DFT results

SiH$_{2}$CH$_{3}$ adsorbed on Si-terminated TaSi$_{2}$(10$\bar{1}$2) precovered with 7.9 Br per nm², supercell area of 1.53 nm² / rev-vdW-DF2 (remark: the surface itself rearranges; the layer rearranges into a higher form than its reference, and a lower one may exist; the layer has a lower arrangement that the search missed; may include a further rebuilding of the surface) / shortest bond from adsorbate Si to surface Si 2.41 Å / longest C-H bond length in the adsorbate 1.10 Å / C-Si bond length of the adsorbed species 1.88 Å / longest Si-H bond length in the adsorbate 1.50 Å
atomic Si adsorbed on Si-terminated Mo3Si(110) precovered with 14.8 Si per nm², supercell area of 1.35 nm² / rev-vdW-DF2 (remark: the layer has a lower arrangement that the search missed) / shortest bond from adsorbate Si to surface Si 2.41 Å
SiH$_{3}$SiH$_{2}$ adsorbed on Si-terminated NbSi$_{2}$(10$\bar{1}$2) precovered with 16.3 F per nm², supercell area of 1.53 nm² / rev-vdW-DF2 (remark: the surface itself rearranges; an adsorbed state may be short-lived; the layer has a lower arrangement that the search missed; may include a further rebuilding of the surface) / shortest bond from adsorbate Si to surface Si 2.40 Å / Si-H bond length of the adsorbed species 1.49 Å / r(Si–Si) within the adsorbate 2.36 Å